The (100) facet of CaBiS₂Cl [C2/m, No. 12] (19.7 Å thick film) was studied in HSE, where its E_vac − E_CBM equals 3.86 eV.

Within GGA-PBEsol, the (100) surface of Na4OI2 [I4/mmm] (9.3 Å film) is found to have an E_vac − E_CBM of 2.28 eV.

The point defect Te_S (next to 1 Sb) in a sheet of SbS₂ (substitution level 1/20) was studied in r²SCAN (remark: doubtful), where its E_vac − E_CBM equals 3.41 eV.

Within r²SCAN, the (100) surface of Pb3Sn2SeTe4 [Imm2] (8.9 Å film) is found to have an E_vac − E_CBM of 3.82 eV.

Experiment gives GaSe (phase not stated) an electron affinity of 3.35 eV. A sheet of GaSe [C2/m] (1 layer) was studied in HSE06+D3(BJ), where its E_vac − E_CBM equals 3.23 eV.

The (010) facet of potassium tetrafluoromanganate(III) [P2₁/c, No. 14] (11.5 Å thick film) was studied in HSE, where its E_vac − E_CBM equals 3.37 eV.

The (110) facet of GaAl₂P₃ [C222₁, No. 20] (15.5 Å thick film) was studied in HISS, where its E_vac − E_CBM equals 4.47 eV.

The (100) facet of MgAg₂GeS₄ [I4̄, No. 82] (11.3 Å thick film) was studied in vdW-DF3-opt2, where its E_vac − E_CBM equals 4.98 eV.

Within r2SCAN+D3(BJ), a two-dimensional crystal of HfTeSe₄ [P2/m, No. 10] (2 monolayers) is found to have an E_vac − E_CBM of 4.60 eV.

The (100) facet of Ga₃N₂P [Imm2, No. 44] (5.1 Å thick film) was studied in r²SCAN, where its E_vac − E_CBM equals 4.12 eV.

Within r²SCAN, the (100) surface of K2CaBr4 [C2/m] (12.2 Å film) is found to have an E_vac − E_CBM of 1.38 eV.

Within GGA-PBEsol, the (001) facet of potassium nitrite [P2₁/c, No. 14] (16.8 Å thick film) is found to have an E_vac − E_CBM of 2.72 eV.

The (112̄0) facet of ScSH [P6̄m2, No. 187] (8.7 Å thick film) was studied in r2SCAN+D3(BJ)-ATM, where its E_vac − E_CBM equals 3.52 eV.

The (010) facet of scandium niobate [C2/c, No. 15] (15.7 Å thick film) was studied in r2SCAN+D3(BJ)-ATM (remark: doubtful: the cells may differ in a second way, such as a distortion that only some of them made, so their differences needn't come from the stated change), where its E_vac − E_CBM equals 3.44 eV.

The (100) surface of K2LaReN4 [I-4] (12.1 Å film) was studied in r²SCAN, where its E_vac − E_CBM equals 1.68 eV.

A film, in (100) orientation, of strontium trisulfide (t ≈ 13 Å, outermost S atoms replaced with Se) was studied in HSE, where its E_vac − E_CBM equals 3.66 eV.

Within EV93, the neutral point defect Va_Se in a sheet of InSbSeTe₂ (supercell of 35 atoms) (remark: doubtful) is found to have an E_vac − E_CBM of 4.00 eV.

The (112̄0) facet of RbKZn₂P₂ [P3̄m1, No. 164] (4.0 Å thick film) was studied in r2SCAN+rVV10, where its E_vac − E_CBM equals 1.47 eV.

Within HSE, the (100) facet of Cs₂ZnSnTe₄ [I4̄2m, No. 121] (4.5 Å thick film) is found to have an E_vac − E_CBM of 3.26 eV.

Within HSE, the (001) facet of ordered PbS₀.₂Se₀.₈ [I4/m, No. 87] (12.1 Å thick film) is found to have an E_vac − E_CBM of 3.10 eV.

The (101̄1) facet of YLuO₃ [R3̄, No. 148] (9.3 Å thick film) was studied in HSEsol, where its E_vac − E_CBM equals 1.51 eV.

The (010) facet of orthorhombic KCNS (13.1 Å thick film) was studied in GGA-PBEsol, where its E_vac − E_CBM equals 1.89 eV.

The (010) facet of HgZn₃STe₃ [Amm2, No. 38] (21.2 Å thick film) was studied in HISS, where its E_vac − E_CBM equals 4.69 eV.

Within LDA, the (110) surface of Ba2Zr3O8 [C2/m] (17.2 Å film) is found to have an E_vac − E_CBM of 1.70 eV.